Computed values

## Fe2Si (P-3m1), -0.8% uniaxial strain along [0001]
r²SCAN results
remark: doubtful
calculated E_gap: 0.00 eV

## Sc3As2S (P63/mmc)
r²SCAN results
heat of formation: -1.78 eV atom⁻¹

## Cu4Ni3Pt (P2/m, no. 10)
optPBE-vdW results
calculated E_gap: 0.00 eV

## Mn3FeHg2Al2 (Fmmm), on the lattice of Mn3FeZn2Al2
PBEsol results
aggregate compressional wave velocity V_P: 5.774 km s⁻¹
shear sound speed (polycrystalline): 2.888 km s⁻¹
θ_D from elastic constants: 414.9 K

## HfS2Se2W (Cm, no. 8)
HSE06 results
calculated E_gap: 0.00 eV

## AuIn4Ni2 (R-3m, no. 166)
r²SCAN results
DOS within ~0.2 eV of E_F: 0.452 states/eV per atom
isotropic shear modulus μ (Hill approximation): 29.95 GPa
Young's modulus (Voigt–Reuss–Hill average): 81.07 GPa
Poisson's ratio (Hill): 0.353
aggregate compressional wave velocity V_P: 3.765 km s⁻¹
shear sound speed (polycrystalline): 1.793 km s⁻¹

## HfN4VZr2 (C2, no. 5), antiferromagnetic order between adjacent (110) planes
r2SCAN+rVV10 results
DOS within ~0.4 eV of E_F: 0.307 states/eV per atom
largest atomic spin magnetic moment: 1.967 μB

## FeO6RuSr2 (C2/m, no. 12), -1% uniaxial deformation along [100]
HSE06 results
cell length b: 5.546 Å
unit-cell edge length c: 5.554 Å
density: 5.944 g/cm3
average nearest-neighbor distance: 2.061 Å
shortest O–neighbor distance in the first coordination shell: 1.929 Å
maximum distance from O to its first-shell neighbors: 2.002 Å

## NpPt2 (Fd-3m)
HSE06 results
average volume per atom: 19.1 Å³/atom

## Ti2PSb (P63/mmc), +2% uniaxial strain along [11-20], other dimensions held
HSE06 results
DOS within ~0.2 eV of E_F: 0.285 states/eV per atom
E_strain: 4.301 meV atom⁻¹
stress along the uniaxial loading direction (positive for tension): 3.856 GPa

## C4Hf2NbSi (P3m1, no. 156)
r²SCAN results
density: 7.781 g/cm3
average nearest-neighbor distance: 2.032 Å
unit cell dimension a: 3.392 Å
unit-cell edge length c: 11.26 Å
⟨d_NN⟩ (Hf site, 4-fold coordination): 2.142 Å

## YIrIn (C2/m)
HSE06 results
bulk modulus B: 88 GPa

## Mg4Pd7PtZr4 (Cm, no. 8)
r²SCAN results
average volume per atom: 17.9 Å³/atom

## CdO6Pb2Se (Fm-3m, no. 225)
r2SCANh results
calculated E_gap: 2.05 eV

## CuNiAl12 (R-3), -1% uniaxial strain along [11-20]
r²SCAN results
DOS within ~0.4 eV of E_F: 0.376 states/eV per atom

## Co2Fe2Ni3 (Cmmm, no. 65)
BEEF-vdW results
magnetization M: 1.51 μB per atom